LaPtSb (P63/mmc) / DFT-r2SCAN / average volume per atom 25.6 Å³ per atom